alpha-quartz GeO2 (P3121), P on Ge's site next to Y on Ge's site, charge +1, spin 1/2, about C1 symmetry, nucleus: Ge with 4 O at 1.73 to 1.81 Å, 1.81 Å from the atom with the most spin
functional: hybrid DFT (HSE06)
remark: a lower, rearranged state exists
nuclear quadrupole coupling constant C_Q of ⁷³Ge: -21.3 MHz
asymmetry parameter of the electric-field-gradient (EFG) tensor: 0.69
∫(ρ↑ − ρ↓) dV over the atom's Voronoi cell: -0.008 electrons
spin-up minus spin-down s occupation in the atom's PAW sphere: -0.006 electrons
PAW-sphere p spin population of the atom: -0.014 electrons
d-orbital spin population in the atom's PAW sphere: 0.005 electrons